r2SCAN + harmonic transition-state theory predicts that the dangling bond of a carbon antisite (top-layer silicon site, bonded to three carbon atoms) near the polar-face 4H-SiC–SiO$_2$ interface of model 4 (0.9 Å into the 4H-SiC from interface 1, the Si face, (0001), of 4H-SiC against SiO2, total charge 0, reaction: C-Cl + H2O → C-OH + HCl) (remark: one path at one site in one model; an end point may not be fully relaxed; the path dips below its start; only H's modes are counted, with one too many at the saddle; no tunnelling; not checked against measurements) has a kinetic isotope effect on the forward rate, hydrogen over deuterium (at 125 °C) of 1.3 and a kinetic isotope effect on the forward rate, hydrogen over deuterium (at 400 °C) of 1.2.